First-principles data

We ran r2SCAN meta-GGA on Pt6Zn8Al (R-3) and found that its lattice constant a is 7.321 Å, its lattice parameter c is 15.53 Å, its calculated density is 11.89 g/cm³, its mean nearest-neighbour (NN) spacing is 2.525 Å and its shortest interatomic contact is 2.514 Å.
We ran r2SCAN meta-GGA on Hf2InB2 (Cmmm) and found that its lattice constant a is 3.114 Å, its lattice parameter b is 14.19 Å, its lattice parameter c is 3.357 Å, its calculated density is 11.05 g/cm³, its mean nearest-neighbour (NN) spacing is 2.272 Å and its shortest interatomic contact is 1.716 Å.
When P on the S site in CuIn2AsS2 (I-4m2) (1-in-10 replacement) is calculated with r2SCAN meta-GGA, the lattice constant a is 4.103 Å, the lattice parameter c is 16.80 Å, the doped-site bond distance d_avg, averaged over the 4 nearest neighbours is 2.380 Å and the ΔV_atom/V_atom is 0.038 %.
We ran HSE06 hybrid DFT on Hg on the Na site in Na2ZnSn2S6 (Fdd2) (1-in-8 replacement) and found that its lattice constant a is 13.02 Å, its lattice parameter b is 23.99 Å, its lattice parameter c is 7.405 Å, its doped-site bond distance d_avg, averaged over the 4 nearest neighbours is 2.963 Å and its ΔV_atom/V_atom is 0.461 %.
We ran r2SCAN meta-GGA on Bi on the Ta site in ZnTa2O6 (P42/mnm) (1-in-8 replacement) and found that its lattice constant a is 4.754 Å, its lattice parameter c is 9.261 Å, its doped-site bond distance d_avg, averaged over the 6 nearest neighbours is 2.087 Å and its ΔV_atom/V_atom is 1.416 %.
We ran r2SCAN meta-GGA on Bi substituting for Si (site 4 of 6) in Si8CGe7 (Pmm2) (1 in 16) and found that its lattice constant a is 3.883 Å, its lattice parameter b is 7.707 Å, its lattice parameter c is 10.80 Å, its doped-site bond distance d_avg, averaged over the 4 nearest neighbours is 2.625 Å and its ΔV_atom/V_atom is 2.455 %.
When Ga on the Si site (next to 1 Hf, 3 Ni, 1 Si and 4 Zr) in Hf2ZrNi2Si3 (C2/m) (doped with 8.33% gallium) is calculated with r2SCAN meta-GGA, the lattice constant a is 9.815 Å, the lattice parameter b is 3.852 Å, the lattice parameter c is 12.96 Å, the doped-site bond distance d_avg, averaged over the 9 nearest neighbours is 2.660 Å and the ΔV_atom/V_atom is 0.610 %.
When W substituting for Zn (site 2 of 3) in Zn3Mo2O9 (P21/m) (1 in 6) is calculated with r2SCAN meta-GGA, the lattice constant a is 7.761 Å, the lattice parameter b is 7.122 Å, the lattice parameter c is 8.532 Å, the doped-site bond distance d_avg, averaged over the 5 nearest neighbours is 1.989 Å and the ΔV_atom/V_atom is 1.175 %.